First-principles data

According to HSE06 hybrid DFT, the (10-10) surface of lanthanum fluorocarbonate (La(CO3)F) [P-62m] (outermost layer O, subsurface C, from the bulk band edges) has an electron affinity (EA) of 0.24 eV.
According to HSE06 hybrid DFT, Ag2 B1 In1 Se4 (101) [I-4] (outermost layer Ag, subsurface Se, from the bulk band edges) has an electron affinity (EA) of 4.26 eV.
At the HSE06 hybrid DFT level, Dy1 Te2 Tl1 (10-14) [R-3m] (outermost layer Te, subsurface TlDy, from the bulk band edges) (remark: 4f levels left out) shows an electron affinity (EA) of 3.11 eV.
At the r2SCAN+U level, the (010) surface of TlCrO3 [Pnma] (ending in O over Cr, from the bulk band edges) shows an electron affinity (EA) of 5.27 eV.
According to HSE06 hybrid DFT, ordered Cd0.5Zn0.5Te0.5Se0.5 (010) [Cc] (outermost layer CdTe, subsurface ZnSe, from the bulk band edges) has an electron affinity (EA) of 4.09 eV.
According to HSE06 hybrid DFT, Na2O2·8H2O (001) [C2/c] (outermost layer OH2 (out of O2H3), subsurface H, from the bulk band edges) has an electron affinity (EA) of 0.37 eV.
At the HSE06 hybrid DFT level, the (10-1) surface of lead sesquioxide (Pb2O3) [P2_1/c] (outermost layer O, subsurface O and O, from the bulk band edges) shows an electron affinity (EA) of 4.51 eV.
At the HSE06 hybrid DFT level, Ba3 O2 S1 (10-11) [P-3m1] (outermost layer a half layer of Ba, subsurface O, Ba and S, from the bulk band edges) shows an electron affinity (EA) of 0.89 eV.